Calculated properties

crystal, space group, method, remark, lattice thermal conductivity anisotropy κ_max/κ_min at room temperature (r2SCAN+U), "smallest eigenvalue of the κ_lat tensor (r2SCAN+U, T = 300 K) [W/(m K)]", average lattice thermal conductivity at room temperature from the Boltzmann transport equation with r2SCAN+U [W/(m K)]
Ga4V2O9, P-3c1, Boltzmann equation in r²SCAN+U, without scattering by spins, 1.6, 4.78, 5.78